## reaction Al(acac)(CH3)* → Al(acac)* + CH3* on Al-terminated θ-CuAl2(001), acac: acetylacetonate
rev-vdW-DF2 results
remark: this method missed its lab check
barrier height from the adsorbed reactant to the transition state: 1.41 eV

## the reaction MoCp(CO)3* → MoCp(CO)2* + CO* on Mo(110)
RPBE//rev-vdW-DF2 results
barrier height from the adsorbed reactant to the transition state: 0.44 eV

## CHCO* → CH* + CO* on Pt(111)
RPBE//rev-vdW-DF2 results
barrier height from the adsorbed reactant to the transition state: 0.76 eV

## reaction Ti(N(CH3)2)2(NH3)* → Ti(N(CH3)2)2(NH2)* + H* on N/Ti-terminated TiN(100)
r2SCAN+rVV10//rev-vdW-DF2 results
remark: the same calculation in rev-vdW-DF2 missed its lab check; the barrier may be too low, as DFT didn't follow the whole path
barrier height from the adsorbed reactant to the transition state: 0.45 eV

## reaction Al(N(CH3)2)2* → Al(N(CH3)2)* + N(CH3)2* on Al-terminated γ-TiAl(110)
optB88-vdW//rev-vdW-DF2 results
remark: the same calculation in rev-vdW-DF2 missed its lab check
barrier height from the adsorbed reactant to the transition state: 1.15 eV

## cyclo[C(CH(CH2)2)CHCC(CH3)(O)CHCH](ads) → cyclo[C(CH(CH2)2)CCHC(CH3)(O)CCH](ads) + H(ads) on Ru(10-15)
r2SCAN+rVV10//rev-vdW-DF2 results
remark: the same calculation in rev-vdW-DF2 missed its lab check
barrier height from the adsorbed reactant to the transition state: 0.83 eV

## cleavage of chlorine from surface-bound SiBrCl3, with SiBrCl2 and Cl both staying adsorbed, on C54-TiSi2(111) terminated by silicon
rev-vdW-DF2 results
remark: this method missed its lab check
barrier height from the adsorbed reactant to the transition state: 0.58 eV
apparent activation barrier, referenced to the gas-phase reactant: 0.16 eV

## reaction Rh(C2H4)2(Cp)* → Rh(cyclo[CCHCHCHCH])(C2H4)2* + H* on Rh(111) precovered with 1.9 (Cp) per nm², periodic surface cell of 1.57 square nanometres
rev-vdW-DF2 results
remark: this method missed its lab check on clean surfaces' barriers
barrier height from the adsorbed reactant to the transition state: 0.41 eV
difference in gas-referenced transition-state energy between the covered and clean surfaces (covered − clean): 0.25 eV

## the reaction Al(C2H5)2(Cp)* → Al(C2H5)2* + (Cp)* on Al-terminated RuAl(100)
rev-vdW-DF2 results
remark: this method missed its lab check
barrier height from the adsorbed reactant to the transition state: 0.43 eV
apparent activation barrier, referenced to the gas-phase reactant: -1.39 eV

## elementary step SiH2I* → SiH2* + I* on the Ni-terminated (100) surface of δ-Ni2Si (axes b < a < c)
r2SCAN+rVV10//rev-vdW-DF2 results
remark: the same calculation in rev-vdW-DF2 missed its lab check; a pose with a barely broken bond is lower
barrier height from the adsorbed reactant to the transition state: 0.53 eV

## reaction Co(iPr-amd)2* → Co(CH3CH(CH2)NC(CH3)NCH(CH3)CH3)(iPr-amd)* + H* on Co/Si-terminated CoSi(100), iPr-amd: N,N'-diisopropylacetamidinate
r2SCAN+rVV10//rev-vdW-DF2 results
remark: the same calculation in rev-vdW-DF2 missed its lab check; the energy of spin polarization is rev-vdW-DF2's; close to its periodic image, so may depend on the cell's size; may be bound too weakly, as this method favours another spin; the barrier may be too low, as DFT didn't follow the whole path; the slab's lower magnetic state isn't used
barrier height from the adsorbed reactant to the transition state: 0.49 eV

## the reaction AlH2(CH2CHCH2)* → AlH(CH2CHCH2)* + H* on Al/Co-terminated CoAl(110)
optB88-vdW//rev-vdW-DF2 results
remark: the same calculation in rev-vdW-DF2 missed its lab check
barrier height from the adsorbed reactant to the transition state: 0.02 eV
apparent activation barrier, referenced to the gas-phase reactant: -3.43 eV

## the reaction SiClOC(CH3)(CHC(CH3)(O))* → SiOC(CH3)(CHC(CH3)(O))* + Cl* on Si-terminated PtSi(011) (axes b < a < c)
r2SCAN+rVV10//rev-vdW-DF2 results
remark: the same calculation in rev-vdW-DF2 missed its lab check
barrier height from the adsorbed reactant to the transition state: 0.54 eV

## SiBr2I(ads) → SiBr2(ads) + I(ads) on Si-terminated Mo3Si(110)
rev-vdW-DF2 results
remark: this method missed its lab check
barrier height from the adsorbed reactant to the transition state: 0.12 eV

## elementary step BHN(C(CH3)(NCH3))(CH3)* → BN(C(CH3)(NCH3))(CH3)* + H* on the (111) surface of copper
optB88-vdW//rev-vdW-DF2 results
remark: the same calculation in rev-vdW-DF2 missed its lab check
barrier height from the adsorbed reactant to the transition state: 0.39 eV

## the reaction SiH3I* → SiH2I* + H* on Ru/Si-terminated CsCl-type RuSi(110)
RPBE//rev-vdW-DF2 results
remark: a pose with a barely broken bond is lower; it probably has a faster way to split
barrier height from the adsorbed reactant to the transition state: 0.34 eV

## CH3CH(ads) → CH2CH(ads) + H(ads) on Al-terminated Al3Ti(110)
rev-vdW-DF2 results
remark: this method missed its lab check
barrier height from the adsorbed reactant to the transition state: 1.09 eV

## CH3O(ads) → CH3(ads) + O(ads) on Si-terminated NbSi2(10-12)
optB88-vdW//rev-vdW-DF2 results
remark: the same calculation in rev-vdW-DF2 missed its lab check; a structure isn't fully relaxed; the surface itself rearranges
barrier height from the adsorbed reactant to the transition state: 1.27 eV

## reaction Al(acac)(CH3)* → Al(acac)* + CH3* on Ni(111), acac: acetylacetonate
rev-vdW-DF2 results
remark: this method missed its lab check; the barrier may be too low, as DFT didn't follow the whole path
barrier height from the adsorbed reactant to the transition state: 0.90 eV

## H atom transfer from adsorbed Si2H6 to the Si-terminated (112) surface of tetragonal MoSi2, leaving SiH3SiH2*
rev-vdW-DF2 results
remark: this method missed its lab check
barrier height from the adsorbed reactant to the transition state: 0.42 eV
apparent activation barrier, referenced to the gas-phase reactant: 0.03 eV

## the reaction WH2(Cp)* → WH(Cp)* + H* on W(110)
RPBE//rev-vdW-DF2 results
barrier height from the adsorbed reactant to the transition state: 0.29 eV

## surface reaction Mo(NH2)I(ads) → MoI(ads) + NH2(ads) on Mo/N-terminated β-Mo2N(001)
rev-vdW-DF2 results
remark: this method missed its lab check; the program warned about an electronic state
barrier height from the adsorbed reactant to the transition state: 1.16 eV

## C2H4(ads) → CH2CH(ads) + H(ads) on CoSi2(110) with mixed Co/Si termination
optB88-vdW//rev-vdW-DF2 results
remark: the same calculation in rev-vdW-DF2 missed its lab check
barrier height from the adsorbed reactant to the transition state: 1.31 eV
apparent activation barrier, referenced to the gas-phase reactant: -0.18 eV

## the reaction AlCpI* → AlI* + (Cp)* on Al/Rh-terminated RhAl(110)
optB88-vdW//rev-vdW-DF2 results
remark: the same calculation in rev-vdW-DF2 missed its lab check
barrier height from the adsorbed reactant to the transition state: 0.23 eV